reaction WBr6⁺(g, rearranged) → WBr5(g) + Br⁺(g) | ωB97M-V//ωB97X-D3(BJ) (remark: not checked against measurements; far from the other functionals; includes a large, rough spin-orbit shift) | dissociation energy D_0 4.14 eV